First-principles data

According to r2SCAN+rVV10, Pb2O3 (space group R-3) (at 300 K) has a κph ∥ a of 4.6 W/m-K, a lattice thermal conductivity along the b axis of 4.6 W/m-K and a lattice thermal conductivity along the c axis of 1.4 W/m-K.

At the DFT (r2SCAN) level, CaSnWO6 (space group P-31c) (at 300 K) shows a κL of 5.0 W/m-K, a lattice contribution to thermal conductivity in the isotopically pure limit of 5.0 W/m-K, a κph with boundary scattering for 100 nm grains of 3.5 W/m-K, a phonon thermal diffusivity of 2.1 mm²/s, an isochoric volumetric heat capacity of 2.34 MJ/(m³ K) and a specific-heat-weighted anharmonic phonon linewidth in percent of frequency of 2.1.

According to DFT (r2SCAN), B2 Ge1 Mg1 O6 (space group R3̄) (at a temperature of 600 K) has a κph ∥ a of 10 W/m-K, a lattice thermal conductivity along the b axis of 10 W/m-K and a lattice thermal conductivity along the c axis of 6.2 W/m-K.

At the r2SCAN+rVV10 level, Nb1 S4 (space group C2/c) (at a temperature of 300 K) shows a κph ∥ a of 12 W/m-K, a lattice thermal conductivity along the b axis of 1.0 W/m-K and a lattice thermal conductivity along the c axis of 1.4 W/m-K.